Simulation summary

RuCo₆ intermetallic (space group C2/m) (biaxially strained by +0.5% in the (100) plane) was studied in MACE-MPA-0 (machine-learned potential), where its E(ε) − E(0) equals 0.547 meV/atom and its average of the two in-plane principal stresses (tension taken as positive) equals 1.523 GPa.